DFT results

We ran DFT-HSE06 on La₂Ge₂Se (space group R3̄m) and found that its lowest Γ-point phonon frequency excluding acoustic modes (imaginary reported as negative) is 88.07 cm⁻¹.
When MgCd2BiClI2 (space group Pm) is calculated with DFT-r2SCAN, the orientationally averaged effective hole mass (harmonic average) is 0.186 m0.
When Rb₂TiBr₄I₂ (space group C2/m) is calculated with DFT-PBEsol (remark: doubtful), the orientationally averaged effective hole mass (harmonic average) is 1.351 m0.
When BaSr₅Si₂O₁₀ (space group Fmm2) (-1.2% biaxial strain in the (001) plane) is calculated with DFT-PBEsol, the εs is 24.2.
When ordered LaZn₀.₅Cd₀.₅ (space group Pmm2) is calculated with BLYP (remark: doubtful: it includes the strain energy of another functional's geometry), the ΔEf is -0.32 eV/atom.
We ran PET-MAD-S 1.6 (machine-learned potential) on LaInSi2 (space group P-3m1) and found that its compression modulus is 64 GPa.
When NiAu2In4 (space group R-3m) is calculated with DFT-PBEsol (remark: without LO-TO splitting), the maximum zone-center phonon frequency (no LO-TO splitting) is 226 cm⁻¹.
We ran PBEsol+D3(BJ) on MgCdGe2P4 (space group I-4) and found that its average electron effective mass is 0.13 m0.
We ran HSE06+D3(BJ) on Hf₂SnS₃Se₃ (space group P3m1) and found that its calculated minimum vertical band gap is 2.015 eV.
We ran DFT-PBEsol on Au3VSSe3 (space group R3m) and found that its orientationally averaged effective hole mass (harmonic average) is 0.387 m0, its shear modulus (VRH average) is 16.56 GPa, its Young's modulus (Voigt–Reuss–Hill average) is 43.31 GPa, its elastic tensor component C11 is 56.90 GPa and its elastic tensor component C12 is 24.24 GPa.
We ran r²SCAN+SOC on PtGe (space group Imm2) (on the lattice of SnGe) and found that its electronic DOS in a window of about ±0.4 eV centered on the Fermi energy is 0.521 states/eV per atom.
We ran optB86b-vdW on In2B5N4As3 (space group Cm) (remark: doubtful: it includes the strain energy of another functional's geometry) and found that its ΔEf is -0.11 eV/atom.